Calculated properties

LaGa2 in P6/mmm, no. 191, (10-11) surface plane
functional: r2SCAN
E_vac − EF: 3.6 eV

Ca2ZnAsN in P4/mmm, no. 123, (211) surface plane
functional: r²SCAN+rVV10
E_vac − EF: 3.0 eV

CaRh2Si in Pnma, no. 62, (010) surface plane
functional: r2SCAN
E_vac − EF: 3.5 eV

Mg3Pt5 in Cmmm, (221) surface
functional: r²SCAN+rVV10
E_vac − EF: 4.7 eV

SrPt2InGe in P4/nmm, no. 129, (103) surface plane
functional: r2SCAN
E_vac − EF: 3.7 eV

BaAg2Ge2 in I4/mmm, no. 139, (101) surface plane
functional: r2SCAN
E_vac − EF: 2.4 eV

Zr5Pb3B in P6_3/mcm, no. 193, (0001) surface plane
functional: r2SCAN
E_vac − EF: 3.4 eV

IrZn4 in I4/m, no. 87, (110) surface plane
functional: PBEsol
E_vac − EF: 3.7 eV